Calculated properties

We ran r2SCAN+rVV10 on the etch step *Au + *Br → AuBr(g) (the Au is an adatom, and takes Br from the terrace) on Au(111) whose terrace holds 0.9 Br atoms per nm² (1.16 nm² cell) (remark: the saddle may be that of another motion) and found that its Bader charge on the reacting Br atom in the transition state is -0.34 e.
When the etch step *WBr2 + *Br → WBr3(g) (the W is an adatom, and takes Br from the terrace) on W(110) whose terrace holds 3.5 Br atoms per nm² (1.13 nm² cell) is calculated with r2SCAN+rVV10, the Bader charge on the reacting Br atom in the transition state is -0.56 e.
We ran r2SCAN+rVV10 on the etch step *ReBr2 + *Br → ReBr3(g) (the Re is an adatom, and takes Br from the terrace) on Re(0001) whose terrace holds 3.8 Br atoms per nm² (1.05 nm² cell) (remark: other bonds change too) and found that its Bader charge on the reacting Br atom in the transition state is -0.45 e.